DFT results

Compound	System	Method	Remark	Et − Ev (+1/0), In0.5Ga0.5As [eV]	Et − Ev (0/-1), In0.5Ga0.5As [eV]
regular As-As bond with added F near the interface of Al2O3 on As-terminated In0.5Ga0.5As(001)	top interface Al2O3/In0.5Ga0.5As(001) with As termination, no. 1, 1.2 Å on the In0.5Ga0.5As side	HSE06	one site in one model; one charge is only metastable; the passivant doesn't stay bonded at the defect; includes a wider rearrangement of the stack; this method missed its lab check	-0.59	-0.10